Simulation summary

Hf3P (space group I-4), Ti replacing Hf (Ti_Hf) (14-fold site), 8.33% Ti
functional: DFT-HSE06
N(E) within ~0.4 eV of EF: 0.456 states/eV per atom

Ta6Ru5Rh (space group C2/m)
functional: r2SCAN+SOC
N(E) within ~0.4 eV of EF: 0.597 states/eV per atom

VCoSi (space group P-62m), neutral Si-site vacancy (v_Si) (next to 3 Co and 6 V), 27-atom cell
functional: HISS
N(E) within ~0.4 eV of EF: 0.159 states/eV per atom
spin polarisation near the Fermi level: 35.00 %
total spin magnetic moment of the cell: 26.01 μ_B
largest local magnetic moment (spin contribution): 1.729 μ_B

TaW4Ge2Si8 (space group I4/mmm)
functional: r2SCAN+SOC
N(E) within ~0.4 eV of EF: 0.170 states/eV per atom

Ru3CoAgAl5 (space group Cm), neutral Ru vacancy (next to 1 Ag, 7 Al, 2 Co and 4 Ru), 30-atom cell
functional: DFT-r2SCAN
N(E) within ~0.4 eV of EF: 0.405 states/eV per atom
spin polarisation near the Fermi level: -20.17 %
total spin magnetic moment of the cell: 7.595 μ_B
largest local magnetic moment (spin contribution): 2.226 μ_B

HfAgZn14 (space group Amm2)
functional: r2SCAN+SOC
N(E) within ~0.4 eV of EF: 0.281 states/eV per atom

MoAl4 (space group Cm), Ni substituting for Al (site 2 of 7), 1 in 24
functional: DFT-r2SCAN
N(E) within ~0.4 eV of EF: 0.431 states/eV per atom

YMn2Pd9 (space group P4/mmm), Zn replacing Mn (Zn_Mn), 1 in 4
functional: DFT-r2SCAN
remark: not the ground state
N(E) within ~0.4 eV of EF: 0.729 states/eV per atom
spin polarisation near the Fermi level: -8.69 %
total spin magnetic moment of the cell: 14.19 μ_B
largest local magnetic moment (spin contribution): 4.292 μ_B

fcc Cu, Bi substitutional (Bi_Cu), 1 in 27
functional: N12
remark: doubtful
N(E) within ~0.4 eV of EF: 0.306 states/eV per atom

Sr2AgZn4Ga3 (space group C222)
functional: DFT-PBEsol
N(E) within ~0.4 eV of EF: 0.435 states/eV per atom

Hf2ZrNbN4 (space group P4/mmm), neutral Nb-on-Hf antisite (Nb_Hf), 32-atom cell
functional: DFT-PBEsol
N(E) within ~0.4 eV of EF: 0.370 states/eV per atom

Ta2Mn3Ge (space group R-3m), Nb replacing Ta (Nb_Ta), 1 in 8
functional: DFT-r2SCAN
N(E) within ~0.4 eV of EF: 0.720 states/eV per atom
spin polarisation near the Fermi level: 5.18 %
total spin magnetic moment of the cell: 18.81 μ_B
largest local magnetic moment (spin contribution): 2.093 μ_B